First-principles data

r²SCAN+rVV10 with HSE06 band edges predicts that BaTe2 (100)/Na4OI2 (001) has a valence band offset Ev(film) − Ev(substrate) of 1.53 eV and a conduction band offset Ec(film) − Ec(substrate) of -1.12 eV.

r²SCAN with hybrid band edges predicts that an a-Si0.6Hf0.4O2/Ga2AsP gate stack (remark: a learned potential made the glass; this method failed its lab check) has a conduction band offset Ec(insulator) − Ec(semiconductor) of 2.679 eV and a valence band offset Ev(semiconductor) − Ev(insulator) of 3.487 eV.

r²SCAN+rVV10 predicts that rhombohedral LaAlO3 (01-12) on Pd (100) (remark: this method missed its lab check) has a film electronic permittivity (out-of-plane) of 4.43.

r²SCAN with HSE06 band edges gives LaRu2/CdZnTe2 (001) (remark: this method failed its lab check) an electron Schottky barrier of 0.04 eV and a hole Schottky barrier of 1.44 eV.

HSE06 hybrid DFT gives Be incorporated on Ga or In sites at the In0.25Ga0.75N/GaN(0001) heterojunction interface (sheet concentration of 2.85×10¹⁴ atoms/cm²) a relative energy (Ga site in bulk-like GaN vs. main interface site) of 0.24 eV, a relative energy (Ga site in the 2nd atomic layer of In0.25Ga0.75N vs. main interface site) of 0.00 eV and a relative energy (Ga site in bulk-like In0.25Ga0.75N vs. main interface site) of -0.10 eV.

r2SCAN meta-GGA predicts that Ca5Ag3 on diamond(001) has a specific interfacial energy of 3.59 J m⁻².

r²SCAN+rVV10 with HSE06 band edges predicts that the NbAs (101)/HgCdTe2 (001) [zincblende (100)] interface (remark: this method failed a lab check: a barrier's change between two metals on one substrate) has an electron Schottky barrier of -0.02 eV and a hole Schottky barrier of 0.45 eV.

r²SCAN+rVV10 predicts that Im-3m Nb(110) on I-42d ZnSiAs2(101) (remark: this method failed a lab check: work of separation) has an interface separation energy of 2.69 J m⁻².

r²SCAN with hybrid band edges predicts that an a-La0.9Ti0.1O1.55/1L-WSe2 gate stack (remark: a learned potential made the glass; this method failed its lab check) has a conduction band offset Ec(insulator) − Ec(semiconductor) of 3.051 eV and a valence band offset Ev(semiconductor) − Ev(insulator) of 0.302 eV.

r²SCAN+rVV10 with HSE06 band edges predicts that Cu2SiSe3 (010)/RbLaO2 (10-14) has a valence band offset Ev(film) − Ev(substrate) of 1.51 eV and a conduction band offset Ec(film) − Ec(substrate) of -1.82 eV.

dielectric-dependent PBE0 predicts that amorphous Sc0.7Ba0.3O0.82N0.35 on AlGaAs2 (remark: a learned potential made the glass; this method failed its lab check) has a calculated insulator band gap of 3.471 eV.

r²SCAN+rVV10 with HSE06 band edges gives ZnSe (110)/hexagonal MoS2 (0001) a valence band offset Ev(film) − Ev(substrate) of -0.48 eV and a conduction band offset Ec(film) − Ec(substrate) of 0.42 eV.

r²SCAN+rVV10 with HSE06 band edges gives Mg2Si (110)/ZnTe (110) a valence band offset Ev(film) − Ev(substrate) of 0.86 eV and a conduction band offset Ec(film) − Ec(substrate) of -0.63 eV.

r²SCAN+rVV10 predicts that TiN (100) on orthorhombic perovskite BaTiO3 (100) has a minimum interfacial distance of 1.99 Å and an interface dipole (ID) of -1.35 eV.

r²SCAN with HSE06 band edges predicts that YGa6/InGaP2 (001) (remark: this method failed its lab check) has an electron Schottky barrier of 0.53 eV and a hole Schottky barrier of 1.20 eV.

r²SCAN+rVV10 with HSE06 band edges predicts that Fm-3m Cu(100) on Pbca HfO2(010) (remark: this method failed a lab check: a barrier's change between two metals on one substrate) has an electron Schottky barrier of 1.81 eV and a hole Schottky barrier of 4.20 eV.